First-principles data

Formula & Symmetry & Case & Method & Remark & Result \\
\hline
HgAg₂SiS₄ & Pmn2₁, orthorhombic & - & GW (G0W0@PBE) & - & computed band gap 1.40 eV \\
Cd₂Cu₄SiGeSe₄Te₄ & P1, triclinic & - & AM05 & doubtful: it includes the strain energy of another functional's geometry & energy of formation -0.23 eV/atom \\
Cr₂Ti₂CN₃ & R3̄m, rhombohedral & (112̄0)-oriented surface, 5.9 Å thick layer & PBEsol & doubtful & density of states within about 0.2 eV of the Fermi level 0.555 states/eV per atom; largest spin moment on one atom 0.827 μB; spin polarisation near the Fermi level -8.13 % \\
In₂ZnS₄ & P4̄2m, tetragonal & - & PBEsol & - & hole mass (harmonic mean over directions) 0.411 m_e; shear modulus (Hill average) 22.65 GPa; Young's modulus (Hill average) 57.74 GPa; elastic constant C11 60.67 GPa; elastic constant C12 33.87 GPa; elastic constant C13 34.30 GPa \\